When an unsupported 6-cation-layer (100) slab cleaved from ferroelectric o-Hf0.5Zr0.5O2 (Pca21) (P ∥ c, alternating Hf/Zr planes, 1×2 supercell, unpassivated, 2 Dy_Hf + 1 V_O per 51 Å² cell, dopants in the topmost cation layer of the face with the lower pre-doping vacuum level) is calculated with r2SCAN on r2SCAN+rVV10 geometries (remark: the same calculation in r2SCAN+rVV10 missed its lab check; the doped film is only metastable; the doped film is only metastable with the dopants in the middle; includes a rearrangement of a face with the dopants in the middle), the E_seg of Dy from mid-film, negative = favorable is -0.391 eV per Dy.